First-principles data

rev-vdW-DF2 gives MoO(OH)Cl$_2$ on the (110) surface of molybdenum a shortest Mo-Mo bond length at the adsorbate/surface interface of 2.39 angstrom, a d(Cl_ads–Mo_surf), shortest of 2.64 angstrom, a d(O_ads–Mo_surf), shortest of 2.10 angstrom, a Mo-Cl bond length of the adsorbed species of 2.57 angstrom, a max. Mo-O bond length (adsorbate) of 2.15 angstrom and an O-H bond length of the adsorbed species of 0.97 angstrom.